With LAK with a full core hole on r2SCAN geometries, we obtain for an O atom (neighbours Ga at 1.81 Å (which has 4 O), Zn at 2.05 Å (4 O), In at 2.16 Å (6 O)) in amorphous InGaZnO_x (In/Ga/Zn molar ratio 2/1/3) (defect-free, melt-quenched sample 5, broadened by 1 eV, energy scale aligned to the experimental peak of ZnO) (remark: such values missed their lab check; a learned potential made the glass) an O K-edge onset energy (σ = 0.25 Mb) of 531.63 eV, an O K-edge XAS centroid (528–548 eV) of 538.35 eV, a photon energy of the 1st of 2 absorption maxima at the oxygen K edge of 534.1 eV and an O K-edge photoabsorption peak location (no. 2 of 2) of 535.8 eV.
With DLPNO-CCSD(T)/CBS//B3LYP-D4 plus ωB97M-V/SMD solvation, we obtain for HF-mediated Si–N bond cleavage in the Si(NH2)3-NH2 cluster model of SiN_x in water (4 added explicit waters, c(etchant) = 1 mol/L, along the associative path) (remark: this method missed its lab check; ωB97M-V's Si-N barriers are far below those from measured etch rates) an activation free energy at 25 °C (largest rise from the reactants or any earlier minimum) of 18.5 kJ/mol and a base-10 logarithm of the per-bond Eyring rate in s⁻¹ at 25 °C and an etchant concentration of 1 mol L⁻¹ of 9.6.
Calculations on a bilayer of ZrSSe (Se-Zr-S from the bottom) on GaSe sliding from AbbA BaC to AbbA CbA stacking (sites labeled bottom to top, uppercase for anions and lowercase for cations, strained to the same lattice parameter) with DFT (LDA) (remark: not checked against measurements) yield a peak interlayer shear stress (out of AbbA CbA stacking) of 553 MPa.
Calculations on Sn at the Si position in trimolybdenum silicide in Pm-3n (chemical potentials bounded by the elemental phases or spontaneous vacancy formation, competing compounds not considered) with PBEsol on r2SCAN geometries (remark: not checked against measurements) yield a dissolution energy of Sn from bulk Sn (Mo-rich) of 0.38 eV and a dissolution energy of Sn from bulk Sn (Si-rich) of 1.86 eV.
Calculations on a Ga atom (bonded to 4 O; 3.19 Å from the defect) at an O vacancy holding two H (charge +2; as one H on metal and a hydroxyl; the missing O was bonded to 3 Ga; nearest metals Ga at 1.8 Å, Ga at 2.0 Å, Ga at 2.2 Å, Ga at 3.1 Å and Zn at 3.6 Å) in amorphous Ga-Zn-O with Ga:Zn = 5:1 with DFT (r2SCAN) (remark: not checked against measurements; a learned potential made the glass; without the cell's charged background, about 0.2 eV higher per unit of positive charge; with the core hole its sign may differ) yield an initial-state ΔBE(Ga 1s) vs. the Ga mean in the defect-free film of -0.31 eV and a Ga 1s binding energy shift in the initial-state approximation, relative to the same atom without the defect of 0.09 eV.
With rev-vdW-DF2, we obtain for an ordered monolayer of the thiol C10H5F17S (R-SH → RS* + ½ H2, R = 1H,1H,2H,2H-perfluorodecyl) on bare Pd(111) (2.54 molecules per nm², 1 per cell) (remark: r2SCAN+rVV10's magnetism here may be an artefact) a gauche defect count of the molecular tails of 0 per cell, an average number of bonds between adsorbate and surface, Nb of 3 per molecule and an average length of the bonds between the molecule's sulfur and surface palladium of 2.43 Å.
With ωB97M-V//ωB97X-D3(BJ), we obtain for the reactant complex of the gas-phase ligand exchange Ir(acac)3 + BH3 → IrH(acac)2 + BH2OC(CH3)(CHC(CH3)(O)) (singlet; acac: acetylacetonate) (remark: not checked against measurements) an enthalpy relative to the separated reactants at 298 K of -62.3 kJ/mol.
With r2SCAN+rVV10, we obtain for Hf(NMe2)4 adsorbed on AlN(10-10), with one OH on each top Al and one H on each top N (molecular adsorbate, areal density 1.08 nm⁻²) (remark: the surface is metastable, as it has a lower form; at best metastable, as a reacted form is lower in r2SCAN+rVV10) a total Bader charge summed over the adsorbate atoms, net of nuclear charge of 0.04 e and a change in vacuum level on adsorption of 0.27 eV.
Calculations on an In atom (bonded to 5 O; 3.51 Å from the defect) at interstitial H (charge -1; as a hydroxyl; nearest metals Ga at 2.3 Å, Ga at 2.6 Å, In at 2.6 Å, In at 2.9 Å and Ga at 3.1 Å) in amorphous In-Ga-O with In:Ga = 1:1 with DFT (r2SCAN) (remark: such values missed their lab check, which had only other elements; a learned potential made the glass; metals trap two of the electrons, and in HSE06 such forms are almost never as stable as charge +1; includes a lasting rearrangement of the glass) yield a nuclear quadrupole interaction constant C_Q(¹¹⁵In) of 268 MHz and a quadrupole asymmetry parameter η of 0.68.
Calculations on the Hf–Hf complex (Hf_Si–Hf_Si) in low quartz (silicon(IV) oxide) (charge -1, spin 1/2, about C1 symmetry, nucleus: Hf with 4 O at 1.93 to 1.96 Å, part of the defect, 3.04 Å from the atom with the most spin) with hybrid DFT (HSE06) (remark: hardly checked against measurements for such a metal; the orbital term is left out, and may be large; the isotropic part lacks core polarization) yield a ¹⁷⁷Hf Fermi contact hyperfine interaction of 178 MHz and a ¹⁷⁷Hf anisotropic hyperfine parameter b (A∥ = a + 2b) of 15.7 MHz.
With HSE06 on r2SCAN geometries, we obtain for an O atom (bonded to 1 In and 2 Ga; 3.33 Å from the defect) at an O vacancy with one H 3.9 Å away (charge -1; as H on metal; the missing O was bonded to 2 Ga and 1 Zn; the metals nearest to the vacant site are Ga at 1.3 Å, Ga at 2.1 Å, In at 2.1 Å, Ga at 3.3 Å and Ga at 3.4 Å) in amorphous InGaZnO_x (In/Ga/Zn molar ratio 1/2/1) (remark: such values missed their lab check; a learned potential made the glass; metals trap two of the electrons, and in HSE06 such forms are almost never as stable as charge +1) a C_Q (e²qQ/h) of ¹⁷O of 4.75 MHz.
Calculations on the first transition state in the aqueous cleavage of the Si-O bond of SiF3-OGa(OH)2(H2O) (a cluster model of a silicate of Ga) by acid hydrolysis with H3O⁺ (3 further explicit waters, etchant at 1 mol/L, associative path; at this point: Si-O forms) with ωB97M-V/SMD//B3LYP-D4 yield a WBI(Si–O_leaving) of 0.88, an intrinsic atomic orbital partial charge on the central silicon atom of 2.06 e, a q_IAO(leaving O) of -1.01 e and a Wiberg bond order of the Si–O bond being formed of 0.14.
With optB88-vdW on rev-vdW-DF2 geometries, we obtain for an ordered monolayer of the amine C12H27N (R-NH2 → RNH2*, R = dodecyl) on Ti(0001) (clean surface) (remark: this kind of calculation missed its lab check; r2SCAN+rVV10's magnetism here may be an artefact; at one density or more, without spin, though the layer may be magnetic) a coverage Γ of lowest E per molecule (tested at 3.85, 4.49 and 5.39) of 3.85 molecules/nm².
With hybrid DFT (HSE06), we obtain for a Si dangling bond with three N back-bonds plus an added H atom near the interface between Si3N4 and the polar faces of GaN (interface 2 between GaN (N face, (000-1)) and amorphous Si3N4, 5.1 Å into the Si3N4) (remark: one site in one model; shallow levels aren't counted; a lower structure may be missing; a form with H as a separate proton is probably lower) a charge state stable throughout the band gap of GaN of 0.00 e.
With HSE06 on r2SCAN+rVV10 geometries, we obtain for polar orthorhombic (Pca21) HfO2 with La on 6.25% of the cation sites and Ta on 6.25% of the cation sites ((001) film at 0% biaxial strain, one quasi-random Hf28La2Ta2O64 cell, uniform polarization reversal with the polar and spacer layers swapping roles) (remark: not checked against measurements) an energy barrier for polarization reversal of 57.1 meV per formula unit.
Calculations on vacancy-mediated diffusion of substitutional Zr paired with a vacancy on the Ru sublattice along the Σ3 (112)[1-10] symmetric tilt boundary of CsCl-type RuAl with RPBE (remark: not checked against measurements) yield a segregation energy referenced to the identical defect in bulk RuAl (negative values favor segregation) of -1.10 eV.
Calculations on a Si dangling bond (backed by two Si and one O) near the interface of Al2O3 on Si(001) (0.6 Å into the Si from interface 2, the lower (001) face of Si against Al2O3, total charge 0, reaction: Si-H → bare Si + H on a nearby anion) with HISS + transition-state theory with a kT/h prefactor (remark: one path at one site in one model; the same calculation in HSE06 missed its lab check) yield a lg(kf/s⁻¹), ZPE-corrected, at 125 °C of -16.6, a lg(kf/s⁻¹), ZPE-corrected, at 400 °C of -4.3, a common logarithm of the zero-point-corrected back-reaction rate in s⁻¹ at 125 °C of 9.5 and a common logarithm of the zero-point-corrected back-reaction rate in s⁻¹ at 400 °C of 11.1.
Calculations on the reaction Si-O + HCl → Si-Cl + H-O of one molecule with one Si-O bond in amorphous La2Si2O7 network (one typical scissile bond of 1.66 Å in the bare host, first coordination shell of the Si to be attacked: 4 O, of the leaving O: 2 Si subtending 118°) with r2SCAN+rVV10 (remark: a learned potential made the glass) yield a Bader charge on the attacked Si atom of 3.21 e and a Bader charge q(O) of the leaving atom of -1.65 e.
With r2SCAN on r2SCAN+rVV10 geometries, we obtain for Sb-doped 2H-WS2 (P63/mmc) with 2.08% of S sites substituted (7.7×10²⁰ cm⁻³) (layered bulk, neutral dopants in a periodic supercell, undoped r2SCAN+rVV10 lattice parameters, without SOC) (remark: not checked against measurements) a Fermi-surface band velocity as a fraction of the undoped band's, corrected for folding by the dopant superlattice of 0.85, a spectral weight of the unfolded band at the Fermi surface of 74 %, a Sb character of the band at the Fermi surface of 7.7 % and a projection of the pristine host band onto the atom the dopant replaces, at the Fermi surface of 0.7 %.
Calculations on H3PO4-mediated Si–N bond cleavage in the Si(NH2)3-NH2 cluster model of SiN_x in water (4 added explicit waters, c(etchant) = 1 mol/L, along the associative path) with PBE0-D3(BJ)/SMD//B3LYP-D4 (remark: this method missed its lab check; the change with temperature is unreliable; ωB97M-V's Si-N barriers are far below those from measured etch rates) yield a base-10 logarithm of the per-bond Eyring rate in s⁻¹ at 80 °C and an etchant concentration of 1 mol L⁻¹ of 5.2 and a base-10 logarithm of the per-bond Eyring rate in s⁻¹ at 160 °C and an etchant concentration of 1 mol L⁻¹ of 6.7.
With RPBE on r2SCAN geometries, we obtain for Be migration by the vacancy mechanism in CoSi2 in Fm-3m (on Si's site, paired with a vacancy of Si) (remark: not checked against measurements; an upper bound; activation energies built on it missed their lab check) a migration barrier in all three dimensions of 1.43 eV and a maximum saddle-point energy of the dopant-moving jumps, with the lowest dopant–vacancy pair as zero of 0.86 eV.
Calculations on a Ga vacancy near the interface of HfO2 on GaN(0001) (0.9 Å into the GaN from interface 1, the Ga face, (0001), of GaN against HfO2, at a site bonded to 3 N + 1 O) with hybrid DFT (HSE06) (remark: one site in one model; a metastable level; the defect moves or rebonds away from this site; includes a wider rearrangement of the stack; not converged with the cell's size; this method missed its lab check) yield a thermodynamic charge transition level ε(+3/-2) referenced to the GaN valence band maximum of 1.89 eV, a thermodynamic charge transition level ε(+1/0) referenced to the GaN valence band maximum of 2.60 eV, a CTL (+1/0) depth below the GaN CBM of 0.61 eV, a +1/0 trap level above the valence band edge of amorphous HfO2 of 3.66 eV and an Ec − E(+1/0), amorphous HfO2 of 1.90 eV.
With r2SCAN+rVV10, we obtain for the ligand transfer F* + Ga(CH3)3 → CH3* + GaF(CH3)2, which hands CH3 to a top Mg atom (originally bonded to 5 F) on MgF2(110) (1.58 nm² surface cell) a zero-point correction to the adsorption energy before reaction of 0.03 eV.
Calculations on a C atom (bonded to H and 2 C, and to 2 W of the surface; C-C 1.45 to 1.47 Å, C-surface W 2.37 to 2.52 Å) of intact adsorbed benzotriazole on adsorbate-free W (110) facet (adsorbate coverage of 0.88 per nm²) with r2SCAN on r2SCAN+rVV10 geometries yield a C Bader charge (ground state) of -0.30 e, a final-state partial charge on C from Bader analysis, including the charge of the core hole of -1.22 e and a number of electrons gained by the adsorbate on core-hole formation from Bader analysis, which overestimates the charge transfer of 0.82.
With rev-vdW-DF2, we obtain for an ordered monolayer of the carboxylic acid C5H10O2 (R-COOH → RCOO* + H*, R = butyl, H* on a surface anion) on pristine (110) face of RuO2 (areal density 5.1 nm⁻², 2-molecule supercell) (remark: this kind of calculation missed its lab check; r2SCAN+rVV10's magnetism here may be an artefact; not every molecule is bonded to the surface; protons moved, so the layer isn't quite the equation's product; without spin, though the layer may be magnetic) a coating thickness t (highest atom of the surface before coating to highest atom of the monolayer, H ignored) of 6.8 Å.
With r2SCAN+rVV10, we obtain for MoO2Cl2 adsorbed on GaAs(100)-(2×2), ending in As dimers with one H each (coverage 0.78 per nm², intact) (remark: not checked against measurements) an electronic adsorption energy ΔE_ads, exothermic negative of -0.81 eV.
With DFT (r2SCAN), we obtain for the O–P complex (O_Se–P_Se) in 2H-tungsten(IV) selenide in P63/mmc (2H polytype, at the measured lattice, charge 0, C1 symmetry, atom: the defect's P, with 3 W as neighbours) a largest principal self-force constant with all other atoms frozen of 13.6 eV/Å², an on-site IFC (intermediate axis, other atoms fixed) of 12.8 eV/Å² and a self-force constant along the softest principal axis with the rest of the lattice frozen of 12.3 eV/Å².
With hybrid DFT (HSE06), we obtain for N on O's site with added F near the interface of amorphous SiO2 on amorphous InGaZnO4 (1.3 Å into the amorphous InGaZnO4 from interface 1) (remark: one site in one model; includes a wider rearrangement of the stack; an unsure charge correction; its depth differs with its charge; not checked against measurements) an energy released on binding a free F atom, with the defect in charge state +6 both before and after of 5.35 eV, an energy released on binding a free F atom, with the defect in charge state +4 both before and after of 4.79 eV, an energy released on binding a free F atom, with the defect in charge state +3 both before and after of 4.06 eV, an energy released on binding a free F atom, with the defect in charge state +2 both before and after of 4.40 eV, an energy released on binding a free F atom, with the defect in charge state +1 both before and after of 4.60 eV and an E_bind of F (isolated-atom reference, positive = stable against loss of the atom), EF at the amorphous InGaZnO4 VBM of 3.42 eV.
Calculations on a vacancy on the S sublattice in cubic zinc monosulfide (M_tot = 0 μ_B at q = +2, M_tot = 1 μ_B at q = +1) with DFT (r2SCAN) (remark: one charge is never the lowest (negative U); such energies were too low in their lab check) yield a vertical transition energy for radiative electron capture, initial charge state +2 of 0.26 eV, a vertical photoionization energy for electron emission from charge state +1 of 2.14 eV, a vertical optical emission energy, defect to valence band, charge +1 before capture of 0.57 eV and a vertical optical ionization energy, hole to the valence band, initial charge state +2 of 2.45 eV.
With r2SCAN+rVV10//rev-vdW-DF2, we obtain for the dissociation of adsorbed SiH(CH3)3 to adsorbed Si(CH3)3 and H on Ru(0001) with 2.5 preadsorbed acetylacetonate ligands per nm² (1.59 nm² cell, acac: acetylacetonate) (remark: the same calculation in rev-vdW-DF2 missed its lab check on clean surfaces' barriers; the barrier may be far too high, as the top wasn't joined to the reactant; no saddle, as the path falls straight to the products) an energy barrier of the proposed pathway from the adsorbed reactant of 0.15 eV.
Calculations on scission of the In-O bond of In(OH)2(H2O)-OGa(OH)2(H2O) by H3PO4 in aqueous medium, with In(OH)2(H2O)-OGa(OH)2(H2O) a cluster model of an oxide of In, Ga, Zn or Sn such as IGZO or ITO (with 3 extra explicit water molecules and 1 M etchant, route where the new group first attaches to the metal) with ωB97M-V/SMD//B3LYP-D4 (remark: this method missed its lab check; includes the metal's uptake of water; the metal may hold too few waters; forms with a further bridge, which can be much lower, were left out) yield an INT electronic energy vs. separated reactants (non-water ligand added to metal, target bond unbroken) of -179.6 kJ/mol, an Eel(TS2, In–O cleavage) − Eel(separated reactants) of -134.2 kJ/mol and an electronic energy of the post-reaction complex with respect to the separated reactants of -167.8 kJ/mol.
With r2SCAN+rVV10, we obtain for Rh at the Al position in In3AlAs4 in P-43m (chemically ordered alloy) (remark: the spin is unsure) an unpaired electron count at charge +2 of 0.0, an unpaired electron count at charge +1 of 1 and a Rh local moment for q = +1 (PAW sphere) of 0.39 Bohr magnetons.